According to RPBE on rescaled rev-vdW-DF2 geometries, As in place of one Si atom 5.3 Å below the Si-terminated ZrSi2(021) surface (axes c < a < b) (remark: the same calculation in rev-vdW-DF2 missed its lab check on pure metals) has an As-on-Si defect formation energy E_f (chemical potentials: gas-phase AsH3 − 3/2 H2 for As, elemental solid for Si) of -0.45 eV.

At the rev-vdW-DF2 level, W in place of one Al atom 5.7 Å below the Al-terminated NiAl(100) surface (remark: this method missed its lab check on pure metals; the clean slab may be magnetic) shows a substitution energy of W for Al relative to bulk W and bulk Al of 2.49 eV.

According to rev-vdW-DF2, Ni in place of one Sc atom 2.6 Å below the Sc-terminated ScSi(010) surface (axes c < a < b, Ni relaxes off the site) (remark: this method missed its lab check on pure metals) has an E_sub (Ni replacing Sc, vs. solid Sc and FM solid Ni) of 2.28 eV and an energy of segregation from the corresponding site 4.8 Å deep to this site (negative if favorable) of -0.03 eV.

At the rev-vdW-DF2 level, the Ni_Ru defect 0.3 Å below the Ru(10-11) surface (remark: this method missed its lab check on pure metals) shows an E_sub (Ni replacing Ru, vs. solid Ru and FM solid Ni) of -0.19 eV and an energy of segregation from the corresponding site 4.4 Å deep to this site (negative if favorable) of -0.57 eV.

At the BEEF-vdW on rescaled rev-vdW-DF2 geometries level, S in place of one Ti atom 4.5 Å below the Si-terminated C49-TiSi2(021) surface (axes a < c < b, S relaxes off the site) (remark: the same calculation in rev-vdW-DF2 missed its lab check on pure metals; the real surface would probably be partly covered by its own adatoms; metastable, as a structure with a displaced host atom lies lower) shows a S-for-Ti substitutional energy with μ(S) = E(H2S, gas) − E(H2, gas) and μ(Ti) = E(solid Ti) per atom of 4.11 eV.

At the RPBE on rescaled rev-vdW-DF2 geometries level, one zirconium atom incorporated on the cobalt sublattice of CoAl at 4.1 Å below the Al/Co-terminated (110) face (remark: the same calculation in rev-vdW-DF2 missed its lab check on pure metals) shows an E_f(Zr_Co) vs. solid Zr and FM bulk Co of 2.57 eV.

At the r2SCAN+rVV10 on rescaled rev-vdW-DF2 geometries level, Hf substituting for one Ni atom at a depth of 1.6 Å in Ni/Si-terminated NiSi(010) (lattice parameters b < a < c, Hf moves off the lattice site on relaxation) (remark: the same calculation in rev-vdW-DF2 missed its lab check on pure metals; metastable, as a structure with a displaced host atom lies lower) shows an E_f(Hf_Ni) vs. solid Hf and FM bulk Ni of 0.69 eV and an energy of segregation from the corresponding site 5.0 Å deep to this site (negative if favorable) of -1.69 eV.

According to RPBE on rescaled rev-vdW-DF2 geometries, an isolated Nb impurity on an outermost-layer site of the (0001) surface of ferromagnetic Co (remark: the same calculation in rev-vdW-DF2 missed its lab check on pure metals) has an E_f(Nb_Co) vs. solid Nb and FM bulk Co of 0.18 eV and an energy of segregation from the corresponding site 4.0 Å deep to this site (negative if favorable) of -0.07 eV.